{"formula": "LiHfPtIn", "sg": "F-43m, #216", "xc": "r²SCAN shifted to the HSE06 gap", "direct contribution to the absorption coefficient at 589 nm [per μm]": 0.00, "ideal PCE at 0.5 μm absorber thickness (direct transitions only) [%]": 9.1}
{"formula": "Sn3Sb2As", "sg": "I4/mmm", "xc": "r²SCAN+rVV10", "nearest-neighbour Sn–As distance [Å]": 2.83, "nearest-neighbour Sn–Sb distance [Å]": 3.00}
{"formula": "YMg₉Cu₃", "sg": "C2/m, #12", "xc": "DFT-r2SCAN", "Bader partial charge averaged over Y sites [e]": 1.32, "Bader partial charge averaged over Mg sites [e]": 1.10, "Bader partial charge averaged over Cu sites [e]": -3.73}
{"formula": "SrIrIn₂Ga₂", "sg": "Pmma, #51", "xc": "DFT-r2SCAN", "plasma frequency [eV]": 3.34, "rms band velocity at the Fermi level [×10⁵ m/s]": 6.39, "ρλ [×10⁻¹⁶ Ω m²]": 30.2, "lowest free-carrier plasma energy [eV]": 2.76, "maximum plasma energy ħω_p [eV]": 4.14, "ρ0λ along the best axis [×10⁻¹⁶ Ω m²]": 20.0}
{"formula": "tristrontium tungstate (Sr₃WO₆)", "sg": "R-3, #148", "xc": "r²SCAN shifted to the HSE06 gap", "ordinary refractive index at 589 nm": 1.98, "refractive index for 589 nm light polarised parallel to the c-axis": 1.95}
{"formula": "Mn₅Ga₃", "sg": "Cmmm, #65", "xc": "DFT-r2SCAN", "Bader partial charge averaged over Mn sites [e]": 0.25, "Bader partial charge averaged over Ga sites [e]": -0.42}
{"formula": "Ba5Pd2Ag", "sg": "I4/mcm", "xc": "DFT-r2SCAN", "volume-normalised absorption cross-section of a small spherical particle in water over 400–700 nm [μm²/μm³]": 32, "volume-normalised absorption cross-section of a small spherical particle in water over 700–1350 nm [μm²/μm³]": 7.7}
{"formula": "EuSn2P2", "sg": "R-3m", "xc": "r²SCAN+rVV10", "Bader partial charge averaged over Eu sites [e]": 1.36, "Bader partial charge averaged over Sn sites [e]": 0.61, "Bader partial charge averaged over P sites [e]": -1.29}
{"formula": "Al(SO₄)(OH)", "sg": "C2/c, #15", "xc": "DFT-r2SCAN", "bulk modulus B [GPa]": 90}
{"formula": "Cu8AuSe6", "sg": "R-3", "xc": "DFT-r2SCAN", "plasma frequency [eV]": 2.37, "rms band velocity at the Fermi level [×10⁵ m/s]": 2.95, "ρλ [×10⁻¹⁶ Ω m²]": 28.4, "lowest free-carrier plasma energy [eV]": 1.56, "maximum plasma energy ħω_p [eV]": 2.68, "ρ0λ along the best axis [×10⁻¹⁶ Ω m²]": 22.7}
{"formula": "Sr2Pd6InGe", "sg": "C2/m", "xc": "DFT-r2SCAN", "average volume of strontium atoms by Bader partitioning [Å3]": 20.0, "average volume of palladium atoms by Bader partitioning [Å3]": 23.2, "average volume of indium atoms by Bader partitioning [Å3]": 21.9, "average volume of germanium atoms by Bader partitioning [Å3]": 17.1}
{"formula": "Sr₂BiPuO₆", "sg": "C2/m, #12", "xc": "DFT-r2SCAN", "magnetization M [μB per atom]": 0.0}
{"formula": "Sr₂AcSbO₆", "sg": "P2₁/c, #14", "xc": "DFT-r2SCAN", "effective mass of electrons [mₑ]": 0.41}
{"formula": "SrFeP₂O₇", "sg": "P2₁/c, #14", "xc": "DFT-HSE06", "max abs(m) in Fe atomic spheres [μ_B]": 3.41}
{"formula": "KGdSe2", "sg": "R-3m", "xc": "r²SCAN+rVV10", "mn* parallel to the (001) plane [mₑ]": 0.68, "me* along c [mₑ]": 0.80}
{"formula": "NaBaUCl₆", "sg": "P-31c, #163", "xc": "r²SCAN+U", "nearest-neighbour U–Cl distance [Å]": 2.78, "nearest-neighbour Na–Cl distance [Å]": 2.80, "nearest-neighbour Ba–Cl distance [Å]": 3.09}